{"formula": "amorphous HfO2 bearing 6.7 fluorine atoms per square nanometer", "case": "reaction F* + MoO2Cl2 → MoO2FCl2* (bound by one of its O in the place of that F), 1.19 nm² cell, gas at 10 Pa", "xc": "transition-state theory on rev-vdW-DF2//r2SCAN+rVV10", "remark": "this method missed its lab check on sticking probabilities; a lower path may exist; includes a rearrangement of the surface; one patch of a glass that a learned potential made; the product can fall back, so it assumes a further step that takes 1 s; the slab has a lower form; with estimated vibrations", "log₁₀ of the net reaction rate per surface site (s⁻¹) at 150 °C, side reactions ignored": -6.5, "log₁₀ of the net reaction rate per surface site (s⁻¹) at 250 °C, side reactions ignored": -7.8, "log₁₀ of the net reaction rate per surface site (s⁻¹) at 350 °C, side reactions ignored": -8.7, "log₁₀ of the net reaction rate per surface site (s⁻¹) at 450 °C, side reactions ignored": -9.3}